crystal; space group; functional; result
pyrochlore Nd2Zr2O7(331) slab; -; DFT (r2SCAN); surface formation energy 1.3 J/m²
Ge6SiO8; F-43m; hybrid DFT (HSE06); calculated E_gap 3.4 eV